Computed values

At the r2SCAN-D4//ωB97X-D3(BJ) level, the reaction MoOF(g) + e⁻ → MoF(g) + O⁻(g) (remark: not checked against measurements) shows a thermochemical threshold E_th(0 K) of 5.03 eV.

According to one-shot HSE06 on r2SCAN+rVV10 orbitals and geometries, a free-standing (011) film of 8 cation layers cut from monoclinic (P21/c) ZrO2 (with 4 H2O taken up on each face per 38 Å² cell) (remark: not checked against measurements; some molecules are loosely bound and turn easily; sensitive to the arrangement of H; the k-mesh can miss a band edge) has an ionisation energy (mean of both faces) of 6.11 eV, a mean of the top- and bottom-surface EAs of 0.69 eV and a computed energy gap (counting any surface states) of 5.42 eV.